Simulation summary

According to r2SCAN on HSE06 geometries, a complex of a Si atom occupying a Hf lattice site and a Mg atom occupying a Hf lattice site in HfO2 (Pca2_1, No. 29) (charge -3, spin 1/2, about C1 symmetry, nucleus: O with 3 Hf at 2.07 to 2.14 Å, 2.72 Å from the atom with the most spin) (remark: the electron may be partly the host's own; in a test radical the isotropic part was over 25% off the all-electron value) has a ¹⁷O isotropic hyperfine coupling constant of -42.5 MHz and a ¹⁷O dipolar hyperfine coupling T (A∥ = a_iso + 2T) of -3.87 MHz.

According to PBEsol on HSE06 geometries, a Hg atom occupying an Al lattice site in alpha-Al2O3 (R-3c, No. 167) (charge +2, spin 1/2, about C1 symmetry, nucleus: O with 4 Al at 1.86 to 1.98 Å, 2.53 Å from the atom with the most spin) has a ¹⁷O isotropic hyperfine coupling constant of -5.54 MHz, a ¹⁷O dipolar hyperfine coupling T (A∥ = a_iso + 2T) of -9.38 MHz, an eQV_zz/h at the ¹⁷O nucleus of 1.63 MHz and an atomic spin population (Voronoi partitioning) of 0.058 electrons.